First-principles data

[HSE12s] Cd4CsP3 (P4/mmm, #123), germanium atom occupying a phosphorus lattice site (4-fold site), 1 of 12 replaced (remark: doubtful: the cells may be in different spin or electronic states, so their differences needn't come from the stated change): calculated widest gap near the Fermi level = 0.845 eV
[DFT-LDA] ScAgZn2 (Fm-3m), neutral Ag vacancy, 32-atom cell, from the pure elements (remark: doubtful: it includes the strain energy of another functional's geometry): formation energy = 2.23 eV
[DD-r2SCANH] SnFrBr3 (Pm-3m, #221), aluminum atom occupying a tin lattice site, dopant: Al, 25% (remark: doubtful): calculated widest gap near the Fermi level = 0.684 eV, net spin moment of the cell = 0.500 μB, largest spin moment on one atom = 0.127 μB
[HSEsol] Ca3Sn (P63/m), (10-11) surface, 12.4 Å film: density of states within about 0.2 eV of the Fermi level = 0.423 states/eV per atom
[DFT-LDA] AuSrP(100) slab (I-4m2, #119), 8.6 Å thick (remark: doubtful: it includes the strain energy of another functional's geometry): surface energy = 1.04 J/m2
[HSE12] α-AuTi: density of states within about 0.4 eV of the Fermi level = 0.334 states/eV per atom
[r²SCAN] AuMoZr2 (P4/mmm, #123), neutral molybdenum-on-zirconium antisite, 32-site supercell, all Δμ = 0 relative to the elemental phases: formation energy = 1.20 eV
[r²SCAN] HfScN2(110) slab (P4/mmm, #123), 4.5 Å thick: density of states within about 0.2 eV of the Fermi level = 0.377 states/eV per atom